Calculations on the (010) surface of Li3OsO4 (C2/m, monoclinic) (4.3 Å film) with r²SCAN (remark: not the ground state) yield a surface energy γ of 1.57 J m⁻². Calculations on the (110) surface of ScAuZnIn (F-43m, cubic) (11.7 Å film) with WC (remark: doubtful: it includes the strain energy of another functional's geometry) yield a surface energy γ of 1.03 J m⁻².